Crystal; Symmetry; System; Method; Reduction limit V_red (vs. Ca) [V]; Gravimetric calcium storage capacity in the initial reduction step [mAh/g]; Anodic limit vs. Ca [V]; First-step Ca extraction capacity [mAh/g]
Ca1 Hg1 P2 Sn2; P-3m1; metal: Ca; r2SCAN+rVV10; 1.09; 99; 1.40; 99
Ca1 Hf2 N4 Zr1; P2_1/m; metal: Ca; r2SCAN; 0.00; 0; 0.98; 49